{"compound": "CH3CH on Ni(111)", "method": "RPBE//rev-vdW-DF2", "remark": "the same calculation in rev-vdW-DF2 missed its lab check", "formation energy (against CH4(g) and H2(g)) [eV]": 2.16}
{"compound": "O atom adsorbed on Mo(110) at a Br precoverage of 5.3 nm⁻²", "system": "1.12 nm² cell", "method": "rev-vdW-DF2", "remark": "this method missed its lab check on clean surfaces", "formation energy (against H2O(g) and H2(g)) [eV]": -1.45, "change in adsorption energy from the clean surface (positive if weaker) [eV]": 0.38}